Calculated properties

1. amorphous gallium zinc oxide with an atomic Ga:Zn ratio of 1:1, O atom (bonded to 2 Ga and 2 Zn; 3.11 Å from the defect) at interstitial H (charge -1; as H on metal; nearest metals Zn at 1.7 Å, Zn at 1.7 Å, Ga at 3.1 Å, Ga at 3.2 Å and Ga at 3.4 Å): DFT-r2SCAN (remark: such values missed their lab check; a learned potential made the glass; usually not the lowest form at this charge) ¹⁷O quadrupole coupling C_Q (eQV_zz/h) 3.49 MHz, EFG asymmetry parameter η 0.78
2. non-crystalline In–Ga–Zn oxide with [In]:[Ga]:[Zn] = 3:1:1, O atom (neighbours Zn at 1.84 Å (which has 4 O), Ga at 1.87 Å (4 O), In at 2.16 Å (6 O); 2.16 Å from the defect) at an O vacancy (charge +2; the missing O was bonded to 1 In, 1 Ga and 1 Zn; nearest metals In at 2.1 Å, Ga at 2.1 Å, Zn at 2.4 Å, In at 3.2 Å and Ga at 3.3 Å): HSE06 on r2SCAN geometries (remark: such values missed their lab check; a learned potential made the glass) ¹⁷O quadrupole coupling C_Q (eQV_zz/h) 4.13 MHz, EFG asymmetry parameter η 0.69
3. non-crystalline In–Ga–Zn oxide with [In]:[Ga]:[Zn] = 1:3:6, O atom (bonded to 4 Zn at 1.93 to 2.06 Å), melt-quench model no. 8, without defects: LAK on r2SCAN geometries (remark: such values missed their lab check; a learned potential made the glass) ¹⁷O quadrupole coupling C_Q (eQV_zz/h) 1.82 MHz
4. In2O3 (amorphous), O atom (bonded to 4 In; 3.92 Å from the defect) at interstitial H (charge -1; as a hydroxyl; nearest metals In at 2.5 Å, In at 2.6 Å, In at 2.6 Å, In at 2.7 Å and In at 3.0 Å): HSE06 on r2SCAN geometries (remark: such values missed their lab check; a learned potential made the glass; it may ionize in a larger cell; metals trap two of the electrons, and in HSE06 such forms are almost never as stable as charge +1; includes a lasting rearrangement of the glass) ¹⁷O quadrupole coupling C_Q (eQV_zz/h) 1.90 MHz